First-principles data

H-saturated Ge(110) (one H bonded to each top Ge atom) after 4.4 H per nm² has been adsorbed, 1.36 nm² slab cell / r2SCAN+rVV10 (remark: a rebuilt layer, which a real surface needn't reach; from a provisional projection) / mean ICOHP of the intact back bonds to Ge before the modification (surface Ge bonded to 1 H of the added atoms) -5.28 eV / mean ICOHP of the intact back bonds to Ge after the modification (surface Ge bonded to 1 H of the added atoms) -5.32 eV
hydrogen-terminated (100) surface of Si0.5Ge0.5 in the 2×1 reconstruction, each dimer atom singly capped, following adsorption of 19.6 oxygen atoms per square nanometer, 1.23 nm² slab cell / r2SCAN+rVV10 (remark: a rebuilt layer, which a real surface needn't reach; from a provisional projection; one random arrangement of the alloy) / mean ICOHP of the intact back bonds to Ge before the modification (lifted surface Ge bonded to 1 O of the added atoms) -5.21 eV / mean ICOHP of the intact back bonds to Ge after the modification (lifted surface Ge bonded to 1 O of the added atoms) -2.93 eV